- Pca2₁ Hf0.5Zr0.5O2, (111) film at -2% biaxial strain, one quasi-random Hf16Zr16O64 cell, lowest unconstrained path found for polarization reversal in 32 formula units: r2SCAN (remark: not checked against measurements) activation barrier for ferroelectric switching 27.7 meV per formula unit
- gas-phase abstraction Ru(C6H6)(chd) + H → Ru(cyclo[CH2CHCHCHCHCH])(C6H6) + H2, chd: 1,3-cyclohexadiene: ωB97X-D3(BJ) C–H interatomic distance for the bond that reacts in the first reactant 1.10 Å, MBO(C–H) for the reacting bond in the first reactant 0.94, q(Ru) (Hirshfeld, reactant 1) 0.32 e, Hirshfeld (stockholder) charge on the carbon atom at the site of reaction in the first reactant -0.08 e
- rock-salt magnesium oxide, Sn_Mg, in its lowest form at each charge: HSE06 (remark: not checked against measurements) Fermi level above EV at which the stable charge state changes between +2 and 0, for a hydrostatic volume change of -1.5% 4.563 eV, Fermi level above EV at which the stable charge state changes between +2 and 0, for a hydrostatic volume change of +1.5% 4.423 eV, (+2/0) charge transition level above the VBM at -2% biaxial strain in the (001) plane 4.582 eV, (+2/0) charge transition level above the VBM at +2% biaxial strain in the (001) plane 4.352 eV, CTL (+2/0) referenced to the valence band edge at -1% strain, uniaxial loading along [110] 4.490 eV, CTL (+2/0) referenced to the valence band edge at +1% strain, uniaxial loading along [110] 4.416 eV
- single Pt adatom on a free-standing pristine 1H-MoTe2 monolayer, where it lands, in a periodic sheet of 63 atoms: HSE06+rVV10 on r2SCAN+rVV10 geometries ε_HOMO relative to E_vac on the atom's side -5.28 eV, energy of the lowest unoccupied state referenced to the atom-side vacuum level -3.75 eV
- antipolar orthorhombic (Pbca) ZrO2 with Zn on 3.12% of the cation sites and compensating vacancies on 1.56% of the O sites, stress-free, one quasi-random Zr31ZnO63 cell: HSE06 on r2SCAN+rVV10 geometries (remark: not checked against measurements) E − E_Pca2_1 -2.8 meV per formula unit
- [VO2(H3SiO4)(OH)]- (solvent: water), tetrahedral, singlet, ligand bound by 1 O, protonated at O ×3; ligand, in any protonation state: silicate: B3LYP-D4/C-PCM with no outer waters bond distance R(V–O) to the ligand 1.835 Å, shortest bond length from V to oxo 1.624 Å, longest bond length from V to oxo 1.635 Å, V–OH bond length 1.816 Å
- amorphous In-Ga oxide (In:Ga = 1:1), O atom (bonded to 2 In and 2 Ga at 1.89 to 2.30 Å), defect-free, quenched sample 2: r2SCAN with semicore states (remark: such values missed their lab check; a learned potential made the glass) ¹⁷O quadrupole coupling C_Q (eQV_zz/h) 1.67 MHz
- SiO2 (amorphous, free surface OH: 1.4 nm⁻²), etch step (*O)3SiF + HF(g) + HF(g) → (*O)2SiF2 + *OH + HF(g) (HF breaking the Si-O back bond, with a second HF as the proton's relay), at the Si that starts bonded to F at 1.58, O at 1.62, O at 1.64 and O at 1.66 Å, whose 1.66 Å bond breaks, 1.45 nm² cell: rev-vdW-DF2//r2SCAN+rVV10 (remark: not checked against measurements; one patch of a glass that a learned potential made; one site of one small amorphous model; the surface is metastable, as it has a lower form) reaction energy ΔEr (free reactants → free products) -1.62 eV, ΔE_rxn (separated reactants → separated products, best site found) -1.69 eV, reaction energy before product desorption (relative to isolated reactants) -1.89 eV, desorption energy E_des of the volatile product 0.27 eV
- orthorhombic Al6Re [Cmcm], random distribution of Al on the Re sublattice, 6.1 per 100 lattice sites, or 43% of the Re sites: PBEsol (remark: the perfect host distorts too) g(EF), electronic density of states per atom at the Fermi level 0.37 states/(eV atom)
- zircon-type hafnium silicate, H_i, charge 0, spin 1/2, about C2 symmetry, nucleus: O with 1 Si at 1.63 Å and 2 Hf at 2.12 to 2.26 Å, 2.49 Å from the atom with the most spin, mean of 2 alike: HSE06 (remark: this charge is never the stable one) a_iso(¹⁷O) -5.85 MHz, electron–nuclear dipolar coupling constant T for ¹⁷O (A∥ = A_iso + 2T) -2.74 MHz, N↑ − N↓ in the atom's Voronoi cell 0.014 electrons, s-projected spin magnetization within the atom's PAW sphere 0.001 electrons, p-projected spin magnetization within the atom's PAW sphere 0.011 electrons
- diffusion of the interstitial H along the Σ5 (210)[001] symmetric tilt grain boundary in diamond-cubic Si, charge +1: DD-PBE0 (remark: not checked against measurements; no finite-size charge correction) migration energy along [001] 0.62 eV, migration energy along [1-20] 0.72 eV, lowest activation energy for migration along the boundary minus that in the bulk 0.16 eV
- amorphous Si3N4 with 4.3 NH2 and 4.3 NH per nm², C atom (bonded to 3 H and N; one of 2 alike) of intact adsorbed HNMe2, coverage 0.86 per nm²: HSE06 ΔSCF on r2SCAN+rVV10 geometries (remark: not checked against measurements; one small patch, and a learned potential made the glass; the surface is metastable, as it has a lower form) core-level C 1s binding-energy shift (relative to C bonded to 3 H and N in gaseous HNMe2) -1.33 eV